Relaxed structures from a DFT study of interstitial C at the threading edge (a-type) dislocation in AlN (P63mc)

They can include metastable forms and reference structures, such as a clean host or a free molecule. Learned potentials proposed many of the starting structures, and made any amorphous part.

The defect in the perfect supercell (Al336CN336, charge -2), relaxed in r2SCAN:
673
Lattice="17.088 -18.8346 0 20.1949 18.8346 0 0 0 9.9566" pbc="T T T"
N 17.087 -17.71 1.522
N 3.084 1.789 1.843
N 34.197 1.787 1.843
N 21.752 -14.343 1.881
N 15.479 -14.232 1.886
N 18.696 -14.231 1.887
N 10.866 -11.653 1.882
N 13.947 -11.605 1.878
N 17.087 -11.614 1.885
N 20.228 -11.604 1.878
N 23.31 -11.65 1.883
N 9.316 -8.966 1.883
N 24.86 -8.962 1.884
N 12.412 -8.944 1.883
N 15.528 -8.943 1.885
N 18.647 -8.942 1.885
N 21.763 -8.942 1.884
N 7.768 -6.282 1.881
N 10.868 -6.267 1.883
N 13.976 -6.263 1.885
N 17.088 -6.262 1.886
N 20.199 -6.262 1.886
N 23.308 -6.265 1.885
N 26.409 -6.276 1.884
N 29.511 -6.286 1.882
N 6.22 -3.597 1.877
N 9.32 -3.584 1.881
N 12.425 -3.58 1.884
N 15.533 -3.578 1.886
N 18.642 -3.578 1.887
N 21.75 -3.579 1.886
N 24.857 -3.582 1.884
N 27.959 -3.589 1.881
N 31.06 -3.6 1.877
N 1.617 -1.009 1.865
N 35.663 -1.009 1.865
N 4.674 -0.911 1.867
N 7.771 -0.897 1.876
N 10.874 -0.894 1.882
N 13.98 -0.893 1.885
N 17.087 -0.892 1.886
N 20.195 -0.893 1.886
N 23.302 -0.894 1.885
N 26.408 -0.896 1.882
N 29.509 -0.9 1.876
N 32.607 -0.913 1.867
N 6.209 1.795 1.871
N 9.318 1.795 1.88
N 12.425 1.794 1.884
N 15.533 1.794 1.886
N 18.641 1.793 1.886
N 21.749 1.793 1.885
N 24.856 1.792 1.884
N 27.963 1.792 1.88
N 31.072 1.792 1.871
N 7.768 4.487 1.881
N 10.873 4.483 1.883
N 13.979 4.481 1.885
N 17.087 4.48 1.885
N 20.194 4.479 1.885
N 23.302 4.479 1.884
N 26.408 4.481 1.883
N 29.514 4.483 1.88
N 32.618 4.489 1.88
N 9.322 7.176 1.883
N 12.426 7.169 1.884
N 15.532 7.166 1.884
N 18.64 7.165 1.884
N 21.748 7.165 1.883
N 24.855 7.167 1.883
N 27.96 7.171 1.882
N 17.085 9.85 1.881
N 20.194 9.849 1.881
N 10.873 9.863 1.884
N 13.976 9.852 1.882
N 23.303 9.851 1.881
N 26.41 9.854 1.882
N 15.523 12.529 1.878
N 18.637 12.53 1.876
N 21.75 12.531 1.876
N 24.863 12.531 1.878
N 17.063 15.191 1.869
N 20.194 15.204 1.866
N 23.324 15.193 1.869
Al 4.634 0.896 2.443
Al 32.648 0.894 2.443
Al 20.194 17.03 2.427
Al 14.015 -15.248 2.455
Al 20.16 -15.247 2.455
Al 17.087 -14.956 2.523
Al 12.431 -12.555 2.468
Al 21.744 -12.553 2.469
Al 15.504 -12.482 2.473
Al 18.67 -12.481 2.474
Al 10.873 -9.863 2.472
Al 23.302 -9.861 2.473
Al 26.406 -9.867 2.473
Al 13.968 -9.836 2.475
Al 17.087 -9.839 2.475
Al 20.206 -9.835 2.475
Al 9.32 -7.175 2.472
Al 12.421 -7.161 2.474
Al 15.532 -7.16 2.475
Al 18.642 -7.16 2.476
Al 21.753 -7.16 2.476
Al 24.856 -7.172 2.474
Al 27.96 -7.178 2.473
Al 4.671 -4.508 2.467
Al 7.767 -4.486 2.47
Al 10.869 -4.477 2.473
Al 13.978 -4.476 2.475
Al 17.087 -4.475 2.476
Al 20.196 -4.475 2.476
Al 23.305 -4.477 2.475
Al 26.41 -4.483 2.473
Al 29.513 -4.488 2.47
Al 3.134 -1.844 2.462
Al 6.213 -1.796 2.464
Al 9.315 -1.79 2.47
Al 12.423 -1.789 2.474
Al 15.532 -1.788 2.475
Al 18.641 -1.788 2.476
Al 21.75 -1.789 2.475
Al 24.859 -1.79 2.474
Al 27.965 -1.793 2.47
Al 31.067 -1.798 2.464
Al 34.147 -1.845 2.462
Al 1.549 0.84 2.466
Al 35.732 0.839 2.465
Al 7.753 0.899 2.465
Al 10.866 0.899 2.471
Al 13.976 0.899 2.474
Al 17.086 0.899 2.476
Al 20.196 0.899 2.475
Al 23.305 0.898 2.474
Al 26.416 0.898 2.471
Al 29.528 0.896 2.464
Al 6.2 3.587 2.465
Al 9.312 3.587 2.47
Al 12.422 3.587 2.473
Al 15.531 3.587 2.475
Al 18.641 3.586 2.475
Al 21.75 3.586 2.474
Al 24.86 3.586 2.473
Al 27.97 3.585 2.47
Al 31.082 3.585 2.465
Al 7.762 6.277 2.471
Al 10.869 6.275 2.473
Al 13.977 6.274 2.474
Al 17.086 6.274 2.474
Al 20.195 6.274 2.474
Al 23.304 6.274 2.473
Al 26.413 6.274 2.472
Al 29.52 6.275 2.47
Al 12.423 8.963 2.473
Al 15.531 8.962 2.472
Al 18.64 8.962 2.471
Al 21.749 8.962 2.471
Al 24.858 8.962 2.471
Al 27.965 8.963 2.472
Al 13.974 11.647 2.471
Al 17.085 11.649 2.468
Al 20.194 11.65 2.467
Al 23.304 11.649 2.468
Al 26.413 11.648 2.471
Al 15.522 14.325 2.467
Al 18.637 14.336 2.459
Al 21.751 14.337 2.459
N 17.088 -16.707 2.659
N 4.676 0.891 4.345
N 32.606 0.888 4.345
N 20.194 17.004 4.334
N 13.98 -15.243 4.354
N 20.195 -15.242 4.354
N 17.087 -15.051 4.447
N 12.423 -12.546 4.369
N 15.514 -12.486 4.37
N 18.662 -12.485 4.37
N 21.752 -12.544 4.37
N 10.871 -9.859 4.372
N 23.305 -9.856 4.373
N 26.408 -9.865 4.373
N 13.97 -9.831 4.374
N 17.088 -9.831 4.375
N 20.206 -9.83 4.374
N 9.321 -7.174 4.372
N 12.422 -7.158 4.374
N 15.532 -7.154 4.375
N 18.643 -7.153 4.375
N 21.753 -7.156 4.375
N 24.856 -7.17 4.374
N 27.959 -7.179 4.372
N 4.674 -4.51 4.366
N 7.771 -4.489 4.369
N 10.873 -4.477 4.372
N 13.979 -4.472 4.375
N 17.088 -4.471 4.376
N 20.196 -4.471 4.376
N 23.304 -4.475 4.375
N 26.407 -4.484 4.373
N 29.509 -4.492 4.369
N 3.136 -1.842 4.359
N 6.222 -1.802 4.364
N 9.322 -1.792 4.37
N 12.427 -1.788 4.373
N 15.533 -1.786 4.375
N 18.641 -1.786 4.376
N 21.749 -1.787 4.375
N 24.855 -1.79 4.373
N 27.959 -1.796 4.369
N 31.059 -1.805 4.364
N 34.145 -1.843 4.359
N 1.625 0.815 4.374
N 35.656 0.814 4.374
N 7.77 0.897 4.365
N 10.873 0.899 4.371
N 13.98 0.9 4.374
N 17.087 0.9 4.375
N 20.195 0.9 4.375
N 23.302 0.899 4.374
N 26.408 0.897 4.371
N 29.511 0.894 4.364
N 6.217 3.59 4.365
N 9.32 3.588 4.37
N 12.426 3.587 4.373
N 15.533 3.587 4.375
N 18.64 3.586 4.375
N 21.748 3.586 4.374
N 24.855 3.586 4.373
N 27.961 3.586 4.37
N 31.065 3.587 4.364
N 7.769 6.281 4.371
N 10.872 6.276 4.373
N 13.978 6.274 4.373
N 17.086 6.273 4.374
N 20.194 6.272 4.373
N 23.302 6.272 4.373
N 26.409 6.274 4.372
N 29.514 6.278 4.37
N 12.423 8.962 4.373
N 15.53 8.959 4.372
N 18.639 8.958 4.371
N 21.748 8.958 4.371
N 24.857 8.96 4.371
N 27.963 8.964 4.372
N 13.972 11.645 4.371
N 17.082 11.643 4.368
N 20.194 11.642 4.367
N 23.305 11.643 4.368
N 26.415 11.647 4.37
N 15.518 14.323 4.366
N 18.635 14.325 4.361
N 21.753 14.325 4.361
Al 17.087 -16.994 4.661
Al 1.56 -0.94 4.933
Al 4.654 -0.899 4.944
Al 32.627 -0.901 4.944
Al 35.721 -0.941 4.933
Al 3.105 1.788 4.935
Al 6.204 1.792 4.949
Al 31.077 1.79 4.949
Al 34.176 1.786 4.935
Al 20.194 15.234 4.942
Al 21.736 -14.351 4.951
Al 15.512 -14.293 4.977
Al 18.663 -14.292 4.977
Al 10.877 -11.659 4.96
Al 23.298 -11.657 4.961
Al 13.97 -11.632 4.968
Al 17.087 -11.64 4.965
Al 20.205 -11.631 4.968
Al 9.32 -8.969 4.962
Al 12.42 -8.955 4.965
Al 15.532 -8.955 4.965
Al 18.643 -8.955 4.965
Al 21.754 -8.953 4.965
Al 24.855 -8.966 4.963
Al 7.766 -6.28 4.96
Al 10.869 -6.271 4.963
Al 13.978 -6.269 4.964
Al 17.087 -6.269 4.965
Al 20.196 -6.269 4.965
Al 23.305 -6.27 4.965
Al 26.409 -6.277 4.963
Al 29.514 -6.282 4.96
Al 6.212 -3.591 4.955
Al 9.316 -3.584 4.96
Al 12.423 -3.582 4.963
Al 15.532 -3.581 4.965
Al 18.641 -3.581 4.965
Al 21.75 -3.582 4.965
Al 24.859 -3.583 4.963
Al 27.964 -3.588 4.96
Al 31.069 -3.592 4.955
Al 7.76 -0.895 4.955
Al 10.868 -0.894 4.961
Al 13.977 -0.894 4.964
Al 17.086 -0.894 4.965
Al 20.196 -0.894 4.965
Al 23.305 -0.894 4.964
Al 26.413 -0.896 4.961
Al 29.52 -0.898 4.955
Al 9.312 1.794 4.958
Al 12.422 1.794 4.962
Al 15.531 1.794 4.964
Al 18.641 1.794 4.965
Al 21.75 1.794 4.964
Al 24.86 1.793 4.962
Al 27.969 1.792 4.958
Al 7.758 4.484 4.958
Al 10.867 4.483 4.962
Al 13.977 4.482 4.963
Al 17.086 4.482 4.964
Al 20.195 4.481 4.964
Al 23.305 4.481 4.963
Al 26.414 4.481 4.961
Al 29.523 4.481 4.958
Al 32.633 4.482 4.95
Al 9.316 7.174 4.962
Al 12.423 7.171 4.963
Al 15.531 7.17 4.963
Al 18.64 7.17 4.963
Al 21.749 7.169 4.962
Al 24.858 7.169 4.962
Al 27.966 7.171 4.961
Al 10.871 9.863 4.962
Al 13.977 9.857 4.962
Al 17.086 9.857 4.96
Al 20.195 9.858 4.96
Al 23.303 9.857 4.96
Al 26.411 9.858 4.961
Al 15.529 12.542 4.959
Al 18.64 12.545 4.955
Al 21.749 12.545 4.955
Al 24.859 12.543 4.959
Al 17.079 15.223 4.954
Al 23.309 15.224 4.954
N 17.087 -17.047 6.702
N 15.496 -14.312 6.849
N 18.679 -14.311 6.849
N 1.555 -0.949 6.819
N 4.662 -0.902 6.845
N 32.619 -0.904 6.845
N 35.726 -0.95 6.819
N 3.127 1.807 6.825
N 34.154 1.806 6.824
N 32.611 4.494 6.85
N 20.194 15.218 6.845
N 21.759 -14.339 6.85
N 10.868 -11.652 6.86
N 13.967 -11.634 6.864
N 17.087 -11.64 6.864
N 20.208 -11.633 6.864
N 23.308 -11.65 6.86
N 9.317 -8.966 6.861
N 12.419 -8.953 6.863
N 15.532 -8.952 6.864
N 18.644 -8.951 6.864
N 21.757 -8.951 6.864
N 24.858 -8.963 6.863
N 7.766 -6.28 6.86
N 10.869 -6.27 6.862
N 13.978 -6.266 6.864
N 17.088 -6.265 6.865
N 20.197 -6.266 6.865
N 23.306 -6.268 6.864
N 26.409 -6.276 6.862
N 29.513 -6.284 6.86
N 6.215 -3.594 6.855
N 9.319 -3.585 6.86
N 12.425 -3.581 6.863
N 15.533 -3.579 6.864
N 18.642 -3.579 6.865
N 21.75 -3.58 6.864
N 24.857 -3.583 6.863
N 27.961 -3.589 6.86
N 31.065 -3.596 6.855
N 7.767 -0.897 6.855
N 10.873 -0.894 6.861
N 13.98 -0.893 6.864
N 17.087 -0.893 6.865
N 20.195 -0.893 6.865
N 23.303 -0.895 6.863
N 26.409 -0.897 6.86
N 29.513 -0.9 6.855
N 6.217 1.794 6.851
N 9.32 1.795 6.858
N 12.426 1.794 6.862
N 15.533 1.794 6.864
N 18.641 1.793 6.864
N 21.748 1.793 6.864
N 24.855 1.792 6.862
N 27.961 1.792 6.858
N 31.064 1.792 6.85
N 7.771 4.488 6.857
N 10.874 4.484 6.861
N 13.98 4.481 6.863
N 17.087 4.48 6.864
N 20.194 4.479 6.863
N 23.302 4.48 6.862
N 26.408 4.481 6.861
N 29.511 4.484 6.857
N 9.322 7.177 6.861
N 12.426 7.17 6.862
N 15.532 7.167 6.862
N 18.64 7.166 6.862
N 21.748 7.166 6.862
N 24.855 7.168 6.861
N 27.96 7.172 6.86
N 10.874 9.864 6.862
N 13.978 9.855 6.861
N 17.085 9.852 6.86
N 20.194 9.851 6.859
N 23.302 9.853 6.859
N 26.409 9.857 6.86
N 15.529 12.538 6.857
N 18.638 12.535 6.854
N 21.749 12.536 6.854
N 24.858 12.54 6.857
N 17.079 15.219 6.851
N 23.308 15.22 6.851
Al 1.538 0.889 7.325
Al 35.743 0.889 7.325
Al 17.087 -15.263 7.407
Al 13.988 -15.243 7.447
Al 20.187 -15.242 7.448
Al 12.43 -12.556 7.448
Al 21.744 -12.555 7.449
Al 4.661 -4.494 7.445
Al 7.764 -4.484 7.448
Al 29.517 -4.486 7.448
Al 3.101 -1.804 7.434
Al 6.205 -1.793 7.441
Al 9.313 -1.791 7.448
Al 27.967 -1.793 7.448
Al 31.076 -1.795 7.441
Al 34.18 -1.805 7.434
Al 4.645 0.898 7.438
Al 7.757 0.898 7.445
Al 26.415 0.897 7.45
Al 29.524 0.896 7.445
Al 32.636 0.897 7.437
Al 6.205 3.588 7.443
Al 9.313 3.587 7.449
Al 27.968 3.586 7.448
Al 31.077 3.586 7.443
Al 7.762 6.278 7.449
Al 29.52 6.275 7.449
Al 18.64 8.963 7.45
Al 21.749 8.963 7.449
Al 24.857 8.963 7.45
Al 13.978 11.652 7.449
Al 17.086 11.651 7.447
Al 20.194 11.651 7.446
Al 23.302 11.652 7.447
Al 26.41 11.653 7.449
Al 15.532 14.339 7.445
Al 18.641 14.34 7.44
Al 21.748 14.34 7.44
Al 20.194 17.029 7.434
Al 15.531 -12.55 7.462
Al 18.644 -12.549 7.462
Al 10.874 -9.864 7.451
Al 13.977 -9.854 7.454
Al 17.087 -9.86 7.455
Al 20.197 -9.853 7.454
Al 23.301 -9.862 7.452
Al 26.406 -9.866 7.452
Al 9.319 -7.174 7.451
Al 12.424 -7.167 7.453
Al 15.533 -7.167 7.454
Al 18.641 -7.167 7.455
Al 21.751 -7.166 7.454
Al 24.856 -7.172 7.452
Al 27.961 -7.177 7.451
Al 10.869 -4.479 7.451
Al 13.978 -4.478 7.453
Al 17.087 -4.478 7.454
Al 20.195 -4.478 7.454
Al 23.304 -4.479 7.453
Al 26.411 -4.483 7.451
Al 12.422 -1.79 7.452
Al 15.532 -1.789 7.454
Al 18.641 -1.789 7.454
Al 21.75 -1.79 7.454
Al 24.859 -1.791 7.452
Al 10.867 0.899 7.45
Al 13.976 0.899 7.453
Al 17.086 0.899 7.454
Al 20.195 0.898 7.454
Al 23.305 0.898 7.453
Al 12.422 3.587 7.452
Al 15.531 3.587 7.453
Al 18.641 3.586 7.453
Al 21.75 3.586 7.453
Al 24.859 3.586 7.451
Al 10.869 6.276 7.451
Al 13.977 6.275 7.452
Al 17.086 6.274 7.452
Al 20.195 6.274 7.452
Al 23.304 6.274 7.451
Al 26.412 6.274 7.45
Al 12.424 8.964 7.451
Al 15.532 8.963 7.451
Al 27.965 8.965 7.45
N 1.605 0.82 9.207
N 35.676 0.82 9.206
N 13.945 -15.242 9.341
N 20.23 -15.24 9.342
N 12.417 -12.547 9.348
N 21.759 -12.545 9.349
N 4.671 -4.506 9.342
N 7.77 -4.488 9.347
N 29.51 -4.492 9.347
N 3.126 -1.83 9.327
N 6.219 -1.802 9.34
N 9.321 -1.792 9.347
N 27.96 -1.796 9.347
N 31.061 -1.804 9.34
N 34.155 -1.832 9.327
N 4.665 0.889 9.335
N 7.767 0.897 9.345
N 10.873 0.899 9.35
N 26.408 0.897 9.35
N 29.514 0.894 9.344
N 32.616 0.887 9.335
N 6.225 3.591 9.343
N 9.323 3.588 9.348
N 27.958 3.586 9.348
N 31.057 3.588 9.342
N 7.771 6.282 9.349
N 26.408 6.274 9.35
N 29.512 6.278 9.348
N 18.639 8.958 9.349
N 21.748 8.958 9.349
N 24.856 8.96 9.349
N 27.962 8.965 9.35
N 13.973 11.647 9.348
N 17.083 11.644 9.346
N 20.194 11.643 9.345
N 23.304 11.645 9.346
N 26.413 11.649 9.348
N 15.521 14.327 9.342
N 18.637 14.328 9.339
N 21.751 14.328 9.339
N 20.194 17.015 9.336
C 17.087 -15.273 9.351
N 15.513 -12.507 9.35
N 18.662 -12.506 9.351
N 10.87 -9.859 9.351
N 23.306 -9.856 9.352
N 26.409 -9.865 9.351
N 13.971 -9.836 9.35
N 17.088 -9.841 9.353
N 20.205 -9.835 9.351
N 9.32 -7.174 9.35
N 12.423 -7.159 9.351
N 15.533 -7.157 9.353
N 18.643 -7.157 9.354
N 21.753 -7.157 9.352
N 24.856 -7.17 9.352
N 27.959 -7.178 9.351
N 10.873 -4.477 9.35
N 13.979 -4.473 9.353
N 17.088 -4.472 9.354
N 20.196 -4.472 9.354
N 23.303 -4.475 9.353
N 26.407 -4.483 9.351
N 12.426 -1.788 9.351
N 15.533 -1.786 9.353
N 18.641 -1.786 9.354
N 21.749 -1.787 9.353
N 24.855 -1.79 9.351
N 13.979 0.9 9.352
N 17.087 0.9 9.354
N 20.195 0.899 9.354
N 23.302 0.898 9.352
N 12.427 3.587 9.351
N 15.533 3.587 9.353
N 18.64 3.586 9.353
N 21.748 3.586 9.352
N 24.854 3.586 9.351
N 10.873 6.277 9.351
N 13.979 6.274 9.352
N 17.086 6.273 9.352
N 20.194 6.272 9.351
N 23.301 6.273 9.351
N 12.424 8.963 9.351
N 15.531 8.96 9.35
Al 17.087 -17.126 9.743
Al 21.747 -14.35 9.938
Al 15.541 -14.348 9.93
Al 18.634 -14.347 9.93
Al 10.874 -11.658 9.939
Al 17.087 -11.658 9.936
Al 23.301 -11.656 9.94
Al 13.972 -11.641 9.936
Al 20.202 -11.64 9.936
Al 9.32 -8.968 9.94
Al 12.422 -8.957 9.94
Al 15.532 -8.96 9.94
Al 18.642 -8.96 9.941
Al 21.753 -8.956 9.941
Al 24.855 -8.966 9.941
Al 7.766 -6.279 9.938
Al 10.869 -6.271 9.94
Al 13.978 -6.27 9.942
Al 17.087 -6.27 9.942
Al 20.196 -6.27 9.943
Al 23.305 -6.27 9.942
Al 26.41 -6.277 9.941
Al 29.515 -6.282 9.938
Al 6.21 -3.59 9.933
Al 9.315 -3.584 9.938
Al 12.423 -3.582 9.941
Al 15.532 -3.582 9.943
Al 18.641 -3.582 9.943
Al 21.75 -3.582 9.943
Al 24.859 -3.584 9.941
Al 27.965 -3.587 9.938
Al 31.07 -3.592 9.933
Al 1.564 -0.91 9.923
Al 4.651 -0.902 9.923
Al 7.759 -0.895 9.933
Al 10.868 -0.894 9.939
Al 13.977 -0.894 9.942
Al 17.086 -0.894 9.943
Al 20.196 -0.894 9.943
Al 23.305 -0.895 9.942
Al 26.414 -0.896 9.939
Al 29.522 -0.898 9.933
Al 32.63 -0.903 9.923
Al 35.717 -0.91 9.922
Al 3.064 1.786 9.89
Al 6.198 1.794 9.928
Al 9.311 1.794 9.937
Al 12.421 1.794 9.941
Al 15.531 1.794 9.942
Al 18.641 1.794 9.943
Al 21.75 1.794 9.942
Al 24.86 1.793 9.94
Al 27.97 1.792 9.936
Al 31.083 1.792 9.928
Al 34.217 1.784 9.889
Al 7.762 4.484 9.937
Al 10.869 4.483 9.94
Al 13.977 4.482 9.942
Al 17.086 4.482 9.942
Al 20.195 4.482 9.942
Al 23.304 4.481 9.941
Al 26.413 4.481 9.939
Al 29.519 4.482 9.936
Al 32.622 4.483 9.937
Al 9.317 7.174 9.94
Al 12.423 7.171 9.941
Al 15.532 7.17 9.941
Al 18.64 7.17 9.941
Al 21.749 7.17 9.94
Al 24.858 7.17 9.94
Al 27.965 7.171 9.939
Al 10.872 9.864 9.94
Al 13.977 9.858 9.94
Al 17.086 9.858 9.939
Al 20.195 9.858 9.938
Al 23.303 9.858 9.938
Al 26.411 9.859 9.939
Al 15.53 12.545 9.936
Al 18.64 12.547 9.934
Al 21.748 12.547 9.934
Al 24.858 12.545 9.935
Al 17.082 15.23 9.929
Al 20.194 15.237 9.929
Al 23.306 15.231 9.929
